DFT results

According to PET-OMAD-S (machine-learned potential), a (010)-oriented surface of Zr3Ti2TaN6 [C2/m] (t_film = 14.0 Å) has an E_surf of 2.59 J/m^2. According to DFT-HSE06, a (11-20)-oriented surface of BaPd2Ge [P6_3/mmc] (t_film = 6.6 Å) (remark: doubtful: it includes the strain energy of another functional's geometry) has an E_surf of 0.79 J/m^2. According to vdW-DF2, a (10-11)-oriented surface of Hf6Zn7 [R-3m] (t_film = 8.8 Å) (remark: doubtful: it includes the strain energy of another functional's geometry) has an E_surf of 1.65 J/m^2. At the r2SCAN+rVV10 level, the (100) surface of Zr2Ge [I4/mmm] (3.9 Å film) shows an E_surf of 2.02 J/m^2. According to DFT-PBEsol, the (010) surface of LaCO [C2/m] (5.9 Å film) has an E_surf of 0.90 J/m^2. According to PET-MAD-S 1.6 (machine-learned potential), a (11-20)-oriented surface of SrAgIn2 [R-3m] (t_film = 7.0 Å) has an E_surf of 0.74 J/m^2. At the DFT-PBEsol level, the (100) surface of W2CoPt [I4/mmm] (7.5 Å film) shows an E_surf of 3.30 J/m^2. At the DFT-r2SCAN level, a (11-20)-oriented surface of WMo2AlN4 [P3m1] (t_film = 5.9 Å) shows an E_surf of 1.36 J/m^2. At the AM05 level, a (101)-oriented surface of Zr4PtGa [P4/mcc] (t_film = 6.3 Å) (remark: doubtful: it includes the strain energy of another functional's geometry) shows an E_surf of 1.96 J/m^2. At the BEEF-vdW level, a (11-20)-oriented surface of NaCuBrI [P3m1] (t_film = 4.3 Å) (remark: doubtful: it includes the strain energy of another functional's geometry) shows an E_surf of 0.14 J/m^2. According to DFT-HSE06, a (001)-oriented surface of Sc3Au2Ga4 [C2/m] (t_film = 14.6 Å) (remark: doubtful: it includes the strain energy of another functional's geometry) has an E_surf of 1.13 J/m^2. According to PET-OMAD-S+D3(BJ) (machine-learned potential), a (100)-oriented surface of CsCu2Cl2I [P2_1/m] (t_film = 21.2 Å) has an E_surf of 0.30 J/m^2. According to DFT (LDA), a (11-20)-oriented surface of BaLa2Co [P-3m1] (t_film = 10.1 Å) (remark: doubtful: it includes the strain energy of another functional's geometry) has an E_surf of 0.82 J/m^2. According to r2SCAN+SOC, a (101)-oriented surface of WGe2 (tungsten digermanide) [I4/mmm] (t_film = 12.3 Å) has an E_surf of 1.48 J/m^2. At the r2SCAN+SOC level, a (101)-oriented surface of Nb2Si [I4/mcm] (t_film = 5.9 Å) (remark: doubtful: it includes the strain energy of another functional's geometry) shows an E_surf of 2.50 J/m^2. At the DFT-HSE06 level, a (110)-oriented surface of Hf2Ta2NbC5 [I4/mmm] (t_film = 9.0 Å) (remark: doubtful: it includes the strain energy of another functional's geometry) shows an E_surf of 1.60 J/m^2. According to DFT-PBEsol, a (100)-oriented surface of InGaPSb [Pmm2] (t_film = 10.5 Å) has an E_surf of 0.44 J/m^2. According to MS1, a (100)-oriented surface of Nb2Al3 [C2/m] (t_film = 6.9 Å) (remark: doubtful: it includes the strain energy of another functional's geometry) has an E_surf of 1.87 J/m^2. According to DFT (LDA), a (100)-oriented surface of RuFeSi [Cmcm] (t_film = 5.7 Å) (remark: doubtful: it includes the strain energy of another functional's geometry) has an E_surf of 2.93 J/m^2. According to DFT-PBEsol, a (010)-oriented surface of Rb2In2As2O [C2/m] (t_film = 8.6 Å) has an E_surf of 0.54 J/m^2. According to PBEsol+D3, a (100)-oriented surface of In4PAs3 [Pmn2_1] (t_film = 4.3 Å) (remark: doubtful: it includes the strain energy of another functional's geometry) has an E_surf of 0.62 J/m^2. At the SevenNet-0 (machine-learned potential) level, a (110)-oriented surface of TiTaMoCo [F-43m] (t_film = 8.7 Å) shows an E_surf of 2.22 J/m^2. According to DFT-PBEsol, the (100) surface of W2P3 [C2/m] (10.4 Å film) has an E_surf of 1.23 J/m^2. At the DFT-HSE06 level, a (0001)-oriented surface of Au2Sn3 [P6_3/mmc] (t_film = 6.6 Å) (remark: doubtful: it includes the strain energy of another functional's geometry) shows an E_surf of 0.57 J/m^2. According to DFT-HSE06, a (100)-oriented surface of ZrTiSi4 [Pmma] (t_film = 5.4 Å) (remark: doubtful: it includes the strain energy of another functional's geometry) has an E_surf of 1.82 J/m^2. At the DFT-HSE06 level, the (100) surface of ZrTiSb2 [P21] (11.0 Å film) (remark: doubtful: it includes the strain energy of another functional's geometry) shows an E_surf of 1.18 J/m^2. According to SevenNet-0 (machine-learned potential), a (10-10)-oriented surface of Ba2MgF6 [P-3m1] (t_film = 19.9 Å) has an E_surf of 0.59 J/m^2. At the PET-OMat-S (machine-learned potential) level, a (10-10)-oriented surface of CoPtCu4 [P-3m1] (t_film = 6.7 Å) shows an E_surf of 1.67 J/m^2. At the DFT-r2SCAN level, the (101) surface of Ba2Ag6As5 [I4/mmm] (8.9 Å film) shows an E_surf of 0.65 J/m^2. According to DFT-PBEsol, a (100)-oriented surface of PdZrAs2 [P4/nmm] (t_film = 3.9 Å) has an E_surf of 1.24 J/m^2. According to WC, a (10-10)-oriented surface of InSbTe2 [R-3m] (t_film = 5.1 Å) (remark: doubtful: it includes the strain energy of another functional's geometry) has an E_surf of 0.38 J/m^2. At the HSEsol level, a (100)-oriented surface of Cu2SiS3 [Cmc2_1] (t_film = 16.2 Å) (remark: doubtful: it includes the strain energy of another functional's geometry) shows an E_surf of 0.24 J/m^2.